Calculated properties

DFT-r2SCAN gives monoclinic Ni2RhIr3 (space group C2/c, No. 15) a Ni-site μ_spin magnitude (incl. SOC) of 0.27 μB and a total spin magnetic moment with spin-orbit coupling of 0.71 μB per formula unit.
r2SCAN+rVV10 gives rhombohedral Li3Y3NpTe8 (space group R-3m, No. 166) a Np-site μ_spin magnitude (incl. SOC) of 3.12 μB.
r2SCAN+U predicts that monoclinic Ca2VWO6 (space group P2_1/c, No. 14) has a V-site μ_spin magnitude (incl. SOC) of 1.98 μB.
r2SCAN+rVV10 predicts that Tl2PuSbSe4 (space group P2/m) has a Pu-site μ_spin magnitude (incl. SOC) of 4.62 μB.
r2SCAN+U predicts that In3UI7 (space group P1) has a U-site μ_spin magnitude (incl. SOC) of 1.99 μB and a total spin magnetic moment with spin-orbit coupling of 1.90 μB per formula unit.
r2SCAN+rVV10 predicts that orthorhombic Cs2RbPtO2 (space group Pnnm, No. 58) has a Pt-site μ_spin magnitude (incl. SOC) of 0.32 μB and an O-site μ_spin magnitude (incl. SOC) of 0.17 μB.
DFT-r2SCAN gives VSb (space group Pnma) a V-site μ_spin magnitude (incl. SOC) of 2.07 μB.
r2SCAN+rVV10 predicts that orthorhombic Sr4SbAsN (space group Cmcm, No. 63) has a N-site μ_spin magnitude (incl. SOC) of 0.40 μB and a total spin magnetic moment with spin-orbit coupling of 0.43 μB per formula unit.
r2SCAN+rVV10 predicts that monoclinic Rb2BaPaS4 (space group P2/m, No. 10) has a Pa-site μ_spin magnitude (incl. SOC) of 0.85 μB and a total spin magnetic moment with spin-orbit coupling of 0.93 μB per formula unit.
DFT-r2SCAN predicts that RaPt2O6 (space group P-31m) has a Pt-site μ_spin magnitude (incl. SOC) of 0.28 μB and an O-site μ_spin magnitude (incl. SOC) of 0.15 μB.
DFT-r2SCAN gives cubic TaFeRhZn (space group F-43m, No. 216) a Fe-site μ_spin magnitude (incl. SOC) of 2.00 μB and a Rh-site μ_spin magnitude (incl. SOC) of 0.22 μB.
DFT-r2SCAN predicts that RbNp(SO4)2 (space group P21/c) has a Np-site μ_spin magnitude (incl. SOC) of 3.43 μB and a total spin magnetic moment with spin-orbit coupling of 3.89 μB per formula unit.
DFT-r2SCAN gives Gd4Hf3O12 (space group P-1) a Gd-site μ_spin magnitude (incl. SOC) of 6.81 μB.
r2SCAN+U gives TlCoGaO4 (space group Imma) a Co-site μ_spin magnitude (incl. SOC) of 2.63 μB.
r2SCAN+rVV10 predicts that tetragonal NaAm5Se8 (space group I-4, No. 82) has an Am-site μ_spin magnitude (incl. SOC) of 5.83 μB, a Se-site μ_spin magnitude (incl. SOC) of 0.18 μB and a total spin magnetic moment with spin-orbit coupling of 29.28 μB per formula unit.
DFT-r2SCAN predicts that Ca2PuTiN4 (space group P2/m) has a Pu-site μ_spin magnitude (incl. SOC) of 3.29 μB and a total spin magnetic moment with spin-orbit coupling of 3.80 μB per formula unit.